MgNbZn2 [P4/mmm] by r2SCAN -> near-Fermi-level density of states (DOS, window half-width ≈ 0.4 eV) 0.315 states/eV per atom
Hf6C5 [R-3m], neutral carbon vacancy defect (3-fold site), 33-atom supercell, C-rich conditions by PBEsol -> energy of formation 2.53 eV
AcHO2 [P21/m], (100) slab, 13.0 Å thick by r2SCAN -> calculated VBM–CBM gap 3.46 eV
CaYPt2 [Amm2] by PET-OMAD-S (machine-learned potential) -> lowest ω_opt(Γ) (< 0 if imaginary) 74.82 cm⁻¹